First-principles data

At the r2SCAN meta-GGA level, the Σ9 (114)[1-10] symmetric tilt grain boundary in fcc Al shows a minimum Al-Al distance of 2.62 Å.